DFT results

## alpha-Al2O3 in R-3c, Ge on Al's site next to a vacancy of O, charge -2, spin 1/2, about C1 symmetry, nucleus: Al with 5 O at 1.87 to 2.05 Å, 2.34 Å from the atom with the most spin
HSE results
remark: the isotropic part lacks core polarization
isotropic ²⁷Al hyperfine coupling a: 38.0 MHz
axial ²⁷Al hyperfine coupling b (A∥ = a + 2b): 4.03 MHz

## wurtzite AlN in P63mc, C on N's site next to interstitial H, charge +1, spin 1/2, about Cs symmetry, nucleus: Al with 3 N at 1.83 to 1.88 Å, 1 H at 1.97 Å and 1 C at 2.03 Å, 2.03 Å from the atom with the most spin, mean of 2 alike
HSE results
remark: the isotropic part lacks core polarization
isotropic ²⁷Al hyperfine coupling a: -17.0 MHz
axial ²⁷Al hyperfine coupling b (A∥ = a + 2b): 3.56 MHz